Calculated properties

HfCrN [P4/nmm], (100) face, film 9.3 angstroms in thickness / PBEsol+DMFT / maximum long-time d-shell magnetic moment in the paramagnetic phase: 1.433 μB / largest instantaneous d-shell magnetic moment: 2.540 μB / mass enhancement m*/m: 1.852
TaMoSi2C4 [P3m1], (11-20) face, film 4.7 angstroms in thickness / r²SCAN / average nearest-neighbor distance ⟨dNN⟩: 1.872 angstrom / slab thickness d between the centres of the outermost atoms: 3.405 angstrom / smallest interatomic separation: 1.768 angstrom
TiCoAl [Cmcm], (010) face, film 10.4 angstroms in thickness / LDA / work function φ: 4.1 eV
SrRh2O6 [P-31m], (11-20) surface, 5.2 Å film / HSE06 / theoretical lowest direct band-gap energy E_dir: 2.029 eV / highest spin magnetic moment among all atomic sites: 0.000 μB
AgCuCdSiS4 [I-4] / HSE06 / theoretical width of the largest electronic gap close to EF: 2.150 eV / theoretical E_LUMO − E_HOMO: 2.150 eV
Ti2Mo3Si3 [Ibam], (010) face, film 9.7 angstroms in thickness / vdW-DF3-opt1 (remark: doubtful: it includes the strain energy of another functional's geometry) / E_surf: 2.8 J/m²
Pt8Sn [I4/mmm], (001) face, film 7.9 angstroms in thickness / r²SCAN / density of states within about 0.2 eV of the Fermi energy: 0.936 states/eV per atom
Nb2WMo8 [C2/m], (110) surface, 9.3 Å film / EV93 / work function φ: 3.2 eV
TiAu9 [C2/m], neutral V_Au (site 1 of 5), 30-atom cell, Au-rich growth conditions / HSE06 (remark: doubtful: it includes the strain energy of another functional's geometry) / defect formation energy: 0.5 eV
ZnO [P3m1], Cd_Zn (site 4 of 5), 1/15 substitution / SG4 (remark: doubtful: it includes the strain energy of another functional's geometry) / substitution energy E_sub: 1.1 eV
Mg3CdZn2S6 [Cm], neutral V_Mg (site 2 of 3), relative to the pure elements, supercell of 36 atoms / r²SCAN+D3(BJ)-ATM / defect formation energy: 6.5 eV
Zn2SSe [Pm], Br_S (site 3 of 3), 1/6 substitution / AM05 / theoretical width of the largest electronic gap close to EF: 1.418 eV / theoretical E_LUMO − E_HOMO: 0.000 eV
TaNiSi [Pnma], (100) face, film 12.3 angstroms in thickness / r²SCAN+SOC / E_surf: 3.1 J/m²
MgOsO4 [Cmmm], (010) face, film 6.5 angstroms in thickness / r²SCAN+D3(BJ) (remark: doubtful) / work function φ: 6.1 eV
Hf2WTiC4 [R3m], (11-20) face, film 4.7 angstroms in thickness / LDA / density of states within about 0.2 eV of the Fermi energy: 0.498 states/eV per atom
Zr2Ta2WC5 [C2/m], O substituting for C (next to 3 Ta and 3 Zr), 1 in 15 / PBEsol / density of states within about 0.4 eV of the Fermi energy: 0.278 states/eV per atom